First-principles data

Rb2HfBr6 (Fm-3m) by r²SCAN (remark: doubtful) => directional harmonic mean hole mass ⟨1/mh*⟩⁻¹ 1.234 m_e
MgZnSi2P4 (Cm) by GGA-PBEsol (remark: doubtful) => directional harmonic mean hole mass ⟨1/mh*⟩⁻¹ 0.558 m_e
tetragonal Al5As4Sb (I-4m2) by GGA-PBEsol (remark: doubtful) => directional harmonic mean hole mass ⟨1/mh*⟩⁻¹ 0.236 m_e
trigonal Zn4CdMgTe6 (P3m1) by TASK => directional harmonic mean hole mass ⟨1/mh*⟩⁻¹ 0.422 m_e
cubic BiAgRb2Cl6 (Fm-3m), on the lattice of Cs2AgBiCl6 by mBJ => directional harmonic mean hole mass ⟨1/mh*⟩⁻¹ 0.506 m_e
MgTiRhTl (F-43m) by GGA-PBEsol => directional harmonic mean hole mass ⟨1/mh*⟩⁻¹ 0.857 m_e, G_VRH 19.25 GPa, polycrystalline Young's modulus (Hill) 54.98 GPa, C11 132.8 GPa, C12 124.6 GPa
tetragonal TaNaKRbSe4 (I-4) by GGA-PBEsol => directional harmonic mean hole mass ⟨1/mh*⟩⁻¹ 1.306 m_e, ω_max(Γ) of the simulation cell 271.8 cm-1
rhombohedral ZnMgSeTe (R3m) by PBEsol+D3 => directional harmonic mean hole mass ⟨1/mh*⟩⁻¹ 0.249 m_e
monoclinic SrGeSe2 (Cm) by DFT-LDA (remark: doubtful) => directional harmonic mean hole mass ⟨1/mh*⟩⁻¹ 0.255 m_e
NbPtIn (F-43m) by r²SCAN-L => directional harmonic mean hole mass ⟨1/mh*⟩⁻¹ 0.190 m_e
hexagonal Ga2TeSe (P-6m2) by r²SCAN+D3(BJ) => directional harmonic mean hole mass ⟨1/mh*⟩⁻¹ 0.228 m_e
tetragonal B2PN (P-4m2) by TM => directional harmonic mean hole mass ⟨1/mh*⟩⁻¹ 0.264 m_e
NaCP (Cc) by DFT-LDA (remark: doubtful) => directional harmonic mean hole mass ⟨1/mh*⟩⁻¹ 1.478 m_e
rhombohedral InCsO2 (R-3m) by GGA-PBEsol => directional harmonic mean hole mass ⟨1/mh*⟩⁻¹ 0.877 m_e, G_VRH 43.88 GPa, polycrystalline Young's modulus (Hill) 113.7 GPa, C11 174.0 GPa, C12 73.30 GPa
Pb2ScNbO6 (P4/mmm) by r²SCAN+rVV10 (remark: doubtful) => directional harmonic mean hole mass ⟨1/mh*⟩⁻¹ 0.486 m_e
tetragonal PbSr3Te4 (P4/mmm) by r²SCAN => directional harmonic mean hole mass ⟨1/mh*⟩⁻¹ 0.239 m_e
Na2YScSeS3 (Pm) by r²SCAN => directional harmonic mean hole mass ⟨1/mh*⟩⁻¹ 0.537 m_e, ω_max(Γ) of the simulation cell 299.8 cm-1, mixing enthalpy with respect to P2/m Na2YScSe4 and P2/m Na2YScS4 2.193 meV/atom
Si5Sn (P3m1) by r²SCAN (remark: doubtful: the gap is so narrow that the bands may be inverted) => directional harmonic mean hole mass ⟨1/mh*⟩⁻¹ 0.194 m_e
CsLi2Sb (R-3m) by GGA-PBEsol => directional harmonic mean hole mass ⟨1/mh*⟩⁻¹ 0.308 m_e, G_VRH 12.16 GPa, polycrystalline Young's modulus (Hill) 29.50 GPa, C11 56.04 GPa, C12 8.54 GPa
orthorhombic Hf2PbSrS6 (Imm2) by GGA-PBEsol (remark: doubtful) => directional harmonic mean hole mass ⟨1/mh*⟩⁻¹ 0.880 m_e
orthorhombic Hg2Pb5S6Se (Imm2) by mTASK => directional harmonic mean hole mass ⟨1/mh*⟩⁻¹ 1.001 m_e
monoclinic BiSbO4 (Cm) by GGA-PBEsol (remark: doubtful) => directional harmonic mean hole mass ⟨1/mh*⟩⁻¹ 1.210 m_e
tetragonal Al4PAs3 (P-4m2) by GGA-PBEsol => directional harmonic mean hole mass ⟨1/mh*⟩⁻¹ 0.259 m_e, G_VRH 41.07 GPa, polycrystalline Young's modulus (Hill) 104.4 GPa, C11 139.1 GPa, C12 31.59 GPa
monoclinic Al2Si2O7 (C2/m) by DFT-LDA (remark: doubtful) => directional harmonic mean hole mass ⟨1/mh*⟩⁻¹ 2.338 m_e